Compound; Space group; System; Method; Remark; Result
ordered SnS0.5SeTe0.5; P3m1, No. 156; -; rev-vdW-DF2; -; "elastic constant C33 27.77 GPa; elastic constant C44 9.53 GPa; Poisson's ratio (Hill average) 0.315"
ordered Al0.25In0.25Ga0.5As0.75Sb0.25; Amm2, No. 38; -; HSE06 hybrid DFT; -; calculated smallest direct gap 0.329 eV
Na2LiInBr2Cl4; P1, No. 1; -; DFT-LDA; -; volume 24 Å³/atom
Bi2Sb2SSeTe4; Cm; +2% uniaxial strain along [001]; MACE-MPA-0+D3(BJ) (machine-learned potential); -; volume 30 Å³/atom
PdPt2Bi2; R-3m, No. 166; -; HISS; -; bulk modulus 122 GPa
ordered In0.125Ga0.625Al0.25Sb; R3m, No. 160; -; PET-OMAD-S (machine-learned potential); -; "elastic constant C44 22.17 GPa; Poisson's ratio (Hill average) 0.272; Vickers hardness (empirical estimate) 3.785 GPa; longitudinal speed of sound in a polycrystal 3.902 km/s; transverse speed of sound in a polycrystal 2.183 km/s; elastic Debye temperature 234.3 K"
CdSn2Se2Te; P3m1; +3% biaxial strain in the (0001) plane, other dimensions held; GGA-PBEsol; without LO-TO splitting; highest zone-center phonon frequency 135 cm-1
GeSi2; C2/m; -; GFN1-xTB (tight binding); -; volume 23 Å³/atom